DFT results

AgCuIn2S4 (I-42m), sheared by +3.38% between the [001] and [110] axes / DFT-PBEsol / strain energy 2.324 meV/atom / shearing stress (τ) 0.996 GPa
MnRuCl6 (C2/m), on the lattice of MnRuBr6 / r²SCAN+rVV10 / highest spin moment of any atom 4.536 μB
orthorhombic indium tungstate / r²SCAN+D3(BJ)-ATM / ΔEf -2.2 eV atom⁻¹
LaNi (P6_3/mmc) / DFT-PBEsol / V/N 22 Å^3/atom
CaHfPb2O6 (P4mm) / DFT-HSE06 / calculated Eg^dir 3.107 eV
C4H12Br2CuN20 (P4nc), in the C4H12Cl2CuN20 lattice / HSE06+D3(BJ) / net spin moment 0.0 μB per atom
BaPdGa6 (P4/mmm) / optB88-vdW (remark: doubtful) / average DOS within approximately ±0.2 eV of the Fermi level 0.366 states/eV per atom
CdZn6Se7 (R3m) / TASK / calculated energy gap 2.4 eV